First-principles data

half-Heusler ScNiSb [F-43m, #216] by LDA → volume 17.8 Å3/atom
hexagonal Sc5C3N [P6_3mc, #186], pressurized to 1.5 GPa by GGA-PBEsol → volume 15.0 Å3/atom
Sn5Se2Te3 [R-3m] by GGA-PBEsol → volume 29.1 Å3/atom
tetragonal PbSn4S5 [I4/mmm, #139], +2% axial strain in the [110] direction by MACE-MPA-0 (machine-learned potential) → volume 25.9 Å3/atom